{"formula": "amorphous InGaZnO4", "case": "Zn atom (bonded to 3 O and 1 H; to 4 O without the defect; 1.88 Å from the defect) at an O vacancy holding one H (charge +1; as H on metal; the missing O was bonded to 2 In and 2 Zn; nearest metals In at 2.0 Å, Zn at 2.2 Å, Zn at 2.2 Å, In at 2.6 Å and Zn at 3.2 Å)", "xc": "r²SCAN", "remark": "such values missed their lab check; a learned potential made the glass", "⁶⁷Zn quadrupolar coupling constant C_Q [MHz]": 31.5, "η (EFG)": 0.53}